Simulation summary

formula	symmetry	method	remark	total magnetic moment per atom [μ_B/atom]
TlErZnS₃	Cmcm, #63	r2SCAN+rVV10	4f moments left out	0.0